Computed values

r²SCAN run on beta-Ga2O3 in C2/m, Ir on Ga's site, in its lowest form at each charge (remark: not checked against measurements) finished: lowest principal value of the elastic dipole (positive if it expands the crystal) (charge 0) = 2.3 eV, middle principal value of the elastic dipole (positive if it expands the crystal) (charge 0) = 5.0 eV, highest principal value of the elastic dipole (positive if it expands the crystal) (charge 0) = 6.2 eV
PBEsol on HSE06 geometries run on 2H-AlN, pair made of Al-site Be and Al-site Sc (Be_Al–Sc_Al), charge +1, spin 1, about C1 symmetry, nucleus: Al with 4 N at 1.87 to 1.90 Å, 1.89 Å from the atom with the most spin (remark: not a gapped ground state in this method) finished: quadrupole coupling eQVzz/h of ²⁷Al = 4.59 MHz, net spin on the atom (in its Voronoi cell) = 0.001 electrons
one-shot HSE06 on r2SCAN+rVV10 orbitals and geometries run on freestanding ZrO2 membrane with (-111) faces and 6 cation layers, derived from the monoclinic P21/c polymorph, bare, doped with 2 N for O and 1 O vacancy per 44 Å² cell, dopants in the second cation layer (remark: not checked against measurements; includes a move of the O vacancy to the surface) finished: solution energy (taking up NH3 and giving off H2O) = 2.513 eV per N
LAK on r2SCAN geometries run on amorphous Ga-Zn oxide (Ga:Zn = 1:1), O atom (neighbours Ga at 1.83 Å (which has 4 O), Zn at 1.92 Å (3 O), Zn at 1.92 Å (4 O); 2.86 Å from the defect) at an O vacancy (charge 0; the missing O was bonded to 1 Ga and 2 Zn; nearest metals Ga at 1.5 Å, Zn at 1.6 Å, Zn at 1.7 Å, Zn at 3.5 Å and Zn at 3.6 Å) (remark: such values missed their lab check; a learned potential made the glass) finished: quadrupole coupling C_Q of ¹⁷O = 5.18 MHz, field-gradient asymmetry η = 0.77
r2SCAN+rVV10 run on wurtzite ZnO with 8.33% Be on the cation sublattice, (0001) film, ε_xx = ε_yy = -3%, single SQS cell (Zn44Be4O48) finished: mean Bader charge of Zn = 1.28 e, mean Bader charge of O = -1.32 e
LAK on r2SCAN geometries run on amorphous oxide of In and Ga in the atomic ratio 3:1, In atom (bonded to 6 O; 2.61 Å from the defect) at interstitial H (charge -1; as a hydroxyl; nearest metals In at 2.6 Å, In at 2.6 Å, In at 2.7 Å, In at 2.7 Å and In at 3.1 Å) (remark: such values missed their lab check, which had only other elements; a learned potential made the glass; metals trap two of the electrons, and in HSE06 such forms are almost never as stable as charge +1; includes a lasting rearrangement of the glass) finished: quadrupole coupling C_Q of ¹¹⁵In = -67 MHz
HSE06 on r2SCAN geometries run on cubic Al1 As1 in F-43m, uniaxial strain ε_zz, z ⊥ (100), ε_xx = ε_yy = ε_xy = 0 (remark: not checked against measurements) finished: ideal strength in uniaxial strain (estimated at r2SCAN's peak strain) = 26.6 GPa
rev-vdW-DF2 run on single hafnium adatom on a bare GaN(10-10) surface (remark: the same calculation in r2SCAN+rVV10 missed its lab check on metal adatoms; the adatom is metastable, as it's lower once it enters or rearranges the surface) finished: adsorption energy from the free atom (negative if bound) = -5.951 eV
rev-vdW-DF2 run on C* on Si-terminated tetragonal WSi2(112) with additional Si preadsorbed at a coverage of 14.5 nm⁻², surface cell area 1.24 nm² (remark: the search may have missed a lower arrangement of the layer) finished: shortest bond from adsorbate C to surface Si = 1.80 Å
r²SCAN run on hafnon (HfSiO4), Si-site Ba (Ba_Si) (remark: the spin is unsure) finished: local moment on the Ba atom (charge +3, in its PAW sphere) = 0.00 μB, local moment on the Ba atom (charge +2, in its PAW sphere) = 0.05 μB, local moment on the Ba atom (charge +1, in its PAW sphere) = 0.06 μB
ωB97X-D3(BJ) run on gas-phase reaction Hf(CH3O)3(OH) + H2O → Hf(CH3O)2(OH)2 + CH3OH finished: Hf-O distance (reacting bond in the first reactant) = 1.93 Å, Hf-O Mayer bond order (reacting bond in the first reactant) = 0.99, Hirshfeld charge on the Hf in the first reactant = 0.88 e, H-O distance (reacting bond in the second reactant) = 0.96 Å, H-O Mayer bond order (reacting bond in the second reactant) = 1.00
r2SCAN+rVV10 run on single-silanol-terminated (101) surface of α-cristobalite SiO2 with a hydroxyl density of 4.9 nm⁻², etch step (*O)TiF3 + HF(g) + H2O(g) → *OH + H2O(g) + TiF4(g) (HF breaking the last Ti-O back bond, with H2O as the proton's relay; once the site has reacted with 2 HF; Ti in place of the reacting Si atom; the site also has a dative bond to *OH), 1.63 nm² surface cell finished: zero-point correction to the co-adsorption energy of both molecules before reaction = 0.18 eV
PBEsol + harmonic transition-state theory on rescaled r2SCAN geometries and vibrations run on orthorhombic Si1 Ti1 in Pnma, diffusion of interstitial Br, Br on the Si site with that atom kicked out in the ground state, along the fastest diffusion direction, [010], at 1 bar Br2, assuming a dilute solution and no compound formation (remark: not checked against measurements; the lowest interstitial has a host atom off its site, which may take a high barrier to reach; in the undisturbed crystal it would dissolve less, bind to vacancies more strongly and perhaps move faster; the small cell strains the interstitial, raising its energy; the small cell strains the saddle, raising its energy; one saddle of the network is mostly a move of host atoms, with an assumed prefactor; reaching this path from the most stable site may cost more) finished: log10 of the permeability in atoms/(m s) (100 °C) = -83.4, log10 of the permeability in atoms/(m s) (400 °C) = -38.7, log10 of the permeability in atoms/(m s) (800 °C) = -17.9
binary-encounter-Bethe (BEB) theory on G0W0 levels//ωB97X-D3(BJ) run on gaseous SiClBr, name: bromochlorosilylene (remark: not checked against measurements) finished: electron energy at the peak of the ionization cross section = 60 eV
r2SCAN+rVV10 run on Ge(100)-p(2×2) (clean, buckled dimers), band of the symmetric C-H stretch of CH3 bonded to N (the lower in wavenumber of 2 such; one mode per cell) at the reacting site after the step Hf(NEtMe)4 → Hf(NEtMe)3* + NEtMe*, cell area 1.3 nm² (remark: the product may have lower forms) finished: mean length of the stretching bonds = 1.101 Å, Cartesian force constant between the bond's two atoms (along the bond) = 27.6 eV/Å²
r2SCAN+rVV10 run on Br-terminated Si(100)-(2×1), one Br per dimer atom, after substituting F for 6.8 Br per nm², removal of one surface atom as SiF2(g), 1.18 nm² surface cell (remark: not checked against measurements; an upper bound) finished: removal energy (at the easiest site found, with any ligands taken from the surface) = 4.92 eV
RPBE//rev-vdW-DF2 run on N2H4* → 2 NH2* on CO-precovered Ir(111) (7.8 CO/nm²), surface cell area 1.03 nm² (remark: not checked against measurements; the layer rearranges into a higher form than its reference, and a lower one may exist) finished: reaction energy (each species adsorbed separately) = -0.71 eV
DD-r2SCAN run on 4H-SiC, pair made of Si-site Be and an interstitial F atom (Be_Si–F_i), most stable geometry for each charge state (remark: the pair may not be bound; not checked against measurements) finished: lowest principal value of the elastic dipole (positive if it expands the crystal) (charge -3, Fermi level at the valence band top) = 8.6 eV, middle principal value of the elastic dipole (positive if it expands the crystal) (charge -3, Fermi level at the valence band top) = 11.2 eV, highest principal value of the elastic dipole (positive if it expands the crystal) (charge -3, Fermi level at the valence band top) = 21.5 eV
HSE06 run on bixbyite In2O3 in Ia-3, Mg on In's site next to Ti on In's site, charge +1, spin 1/2, on the In site with 6 O at a mean 2.18 Å and the In site with 6 O at a mean 2.19 Å, about C1 symmetry, nucleus: O with 1 Ti at 1.93 Å, 1 In at 2.36 Å and 1 Mg at 2.48 Å, with the most spin (remark: a lower, rearranged state exists) finished: isotropic ¹⁷O hyperfine coupling a = -57.3 MHz, axial ¹⁷O hyperfine coupling b (A∥ = a + 2b) = -101 MHz, quadrupole coupling eQVzz/h of ¹⁷O = -10.3 MHz, field-gradient asymmetry η = 0.22, net spin on the atom (in its Voronoi cell) = 0.656 electrons, net s spin on the atom (in its PAW sphere) = 0.012 electrons
rev-vdW-DF2 run on Si3H8* + F* → SiH3SiH2SiH2* + HF* on Mo/Si-terminated tetragonal MoSi2(110) (remark: not checked against measurements; an adsorbate has partly split; a bond is so stretched that an adsorbate may be little more than its pieces) finished: reaction energy (each species adsorbed separately) = 0.78 eV
r2SCAN+rVV10 with PBEsol's Born charges and ε∞ run on perovskite BaZrO3 with 1 Bi and 1 K for Ba per 8 formula units, lowest-energy configuration found, zero stress, space group Pm, pseudocubic axes a ≤ b ≤ c, single-domain response at 0 K and constant strain (remark: this method missed its lab check; the cell is polar, so this may be a frozen ferroelectric's response) finished: lowest principal static permittivity = 32.6, middle principal static permittivity = 41.3, highest principal static permittivity = 46.0
BEEF-vdW on rescaled rev-vdW-DF2 geometries run on subsurface interstitial H in stepped Ru(10-15), H coverage 9.9 atoms/nm² (10 per cell), most weakly bound atom at its most stable subsurface site within 2.15 Å of the surface, the rest staying adsorbed (remark: the same calculation in rev-vdW-DF2 missed its lab check on pure metals) finished: energy relative to H on the surface = 0.74 eV
harmonic transition-state theory on RPBE//rev-vdW-DF2 run on the reaction AlCl3* → AlCl2* + Cl* on Al/Co-terminated CoAl(110) precovered with 6.6 CO per nm², 0.91 nm² cell (remark: the layer rearranges into a higher form than its reference, and a lower one may exist; the saddle has no imaginary mode on a rigid slab; may be too fast, as any rise to the separated fragments isn't counted; the reactant is unbound in this method, so this means little) finished: log10 of the forward rate constant in s⁻¹ (200 °C) = 0.2, log10 of the forward rate constant in s⁻¹ (300 °C) = 2.4, log10 of the forward rate constant in s⁻¹ (400 °C) = 3.9
r²SCAN run on monoclinic P21/c Hf0.75Zr0.25O2 doped with 3.12% Ti on the cation sites, fully relaxed, single Hf23Zr8TiO64 SQS (remark: not checked against measurements) finished: shortest edge of the pseudocubic cell = 5.115 Å, middle edge of the pseudocubic cell = 5.183 Å, longest edge of the pseudocubic cell = 5.299 Å
harmonic transition-state theory on optB88-vdW//rev-vdW-DF2 run on SiHCl3* → SiHCl2* + Cl* on Si/Ti-terminated Ti5Si3(0001) (remark: the same calculation in rev-vdW-DF2 missed its lab check on barriers; the saddle has no imaginary mode on a rigid slab; the program warned about an electronic state; the barrier may be too low, as DFT didn't follow the whole path; it probably has a faster way to split) finished: log10 of the reaction probability per collision from the gas (300 °C) = 0.0
r2SCAN with a full core hole run on amorphous mixed oxide of indium, gallium and zinc in the atomic proportions 3:2:1, mean spectrum of 8 random O atoms, pristine, quenched model 2, 1 eV broadening, energies calibrated against the measured ZnO peak (remark: such values missed their lab check; a learned potential made the glass) finished: onset of the O K-edge absorption (where the cross-section reaches 0.25 Mb) = 531.67 eV, centroid of the O K-edge absorption (over 528 to 548 eV) = 538.39 eV, peak energy of the O K-edge absorption (1st of 2 peaks) = 534.1 eV, peak energy of the O K-edge absorption (2nd of 2 peaks) = 538.1 eV
DD-RSH-CAM run on cubic ordered In0.25Al0.75As in P-43m, In-site Hf (Hf_In), chemically ordered alloy (remark: a further charge may be stable; this method missed its lab check) finished: highest stable charge = 1 e, lowest stable charge = 0.00 e
r2SCAN-D4/SMD//B3LYP-D4 run on cleavage of the Si–Ge bond by HF in water for the Si(GeH3)(OH)F-GeH3 cluster model of SiGe, microsolvated by 3 extra waters, 1 mol/L etchant, associative route (remark: this method missed its lab check; the change with temperature is unreliable; ωB97M-V's barriers for Ge and SiGe are far above those from measured etch rates) finished: log10 of the Eyring rate per bond in s⁻¹ (80 °C, 1 mol/L of etchant) = 3.2
rev-vdW-DF2 run on PtSSe/ZrS2 heterobilayer (top/bottom) in AbC/CaB stacking, upper layer S-Pt-Se bottom to top, site letters run upward, cations lowercase and anions uppercase, layers constrained to equal in-plane lattice constants (remark: not checked against measurements; sensitive to the choice of valence shells) finished: energy relative to AbC AbC stacking = 102.07 meV per unit cell, interlayer spacing between the facing atomic planes = 3.496 Å
r2SCAN+rVV10 run on Pca2₁ Hf0.5Zr0.5O2 with 12.5% Ti on the cation sites, (111) film, ε_xx = ε_yy = -2%, single SQS cell (Hf14Zr14Ti4O64) finished: effective coordination number of O = 3.4, mean bond length of O = 2.103 Å
binary-encounter-Bethe (BEB) theory on G0W0 levels//ωB97X-D3(BJ) run on gaseous Y(NH2)(NEtMe)2, name: amidobis(ethylmethylamido)yttrium (remark: not checked against measurements) finished: electron-impact ionization rate coefficient (Maxwellian electrons, kT = 2 eV) = 1.6e-15 m³/s, electron-impact ionization rate coefficient (Maxwellian electrons, kT = 3 eV) = 9.8e-15 m³/s, electron-impact ionization rate coefficient (Maxwellian electrons, kT = 5 eV) = 5.2e-14 m³/s, electron-impact ionization rate coefficient (Maxwellian electrons, kT = 10 eV) = 2.4e-13 m³/s
HSE06 run on wurtzite ZnO, pair made of O-site N and an interstitial Li atom (N_O–Li_i), most stable geometry for each charge state (remark: not checked against measurements) finished: lowest principal value of the elastic dipole (positive if it expands the crystal) (charge +1, Fermi level at the valence band top) = 4.4 eV, middle principal value of the elastic dipole (positive if it expands the crystal) (charge +1, Fermi level at the valence band top) = 8.1 eV, highest principal value of the elastic dipole (positive if it expands the crystal) (charge +1, Fermi level at the valence band top) = 8.2 eV